First-principles data

crystal	space group	system	theory	result
In2Sc2Zr	I4/mmm	-	DFT-LDA	theoretical energy gap 0.00 eV
CaPdGa6	P4/mmm	-	r2SCAN+rVV10+SOC	atomic volume 18.5 Å³ per atom
ZrTa₂Nb₂	C2/m, monoclinic	-	DFT-LDA	density of states within about 0.2 eV of the Fermi energy 1.577 states/eV per atom
RbAgSe	P4/nmm, tetragonal	on the lattice of RbNaSe	HSE	theoretical energy gap 1.36 eV
Mg₂CdZn₂Te₅	I-4m2, tetragonal	-	PET-MAD-S 1.6 (machine-learned potential)	elastic stiffness constant C44 22.50 GPa; Poisson's ratio (Hill) 0.314; longitudinal acoustic velocity (polycrystalline average) 3.592 km/s; v_t (polycrystal) 1.871 km/s; Debye temperature (elastic) 196.7 K
Ti₄AsN₂S	P-6m2, hexagonal	-	BEEF-vdW	atomic volume 12.7 Å³ per atom
Cu₂GeSSe₂	Cmc2₁, orthorhombic	-	r²SCAN	CBM effective mass 0.07 mₑ
SrInSnH	P3m1	-	HSE	a-axis length 4.669 Å; c-axis lattice parameter 5.253 Å; crystal density 5.395 g cm⁻³; average nearest-neighbor distance 2.342 Å